Calculated properties

formula	case	functional	remark	quadrupole coupling C_Q of ¹⁷O [MHz]
InGaZnO<sub>4</sub> in the amorphous state	O atom (bonded to 2 In and 2 Ga; 2.95 Å from the defect) at an O vacancy (charge +2; the missing O was bonded to 2 In, 1 Ga and 1 Zn; nearest metals Ga at 2.2 Å, Zn at 2.4 Å, In at 2.4 Å, In at 3.0 Å and Zn at 3.4 Å)	HSE06 on r2SCAN geometries	such values missed their lab check; a learned potential made the glass; the sign means little, as η is near 1	-3.91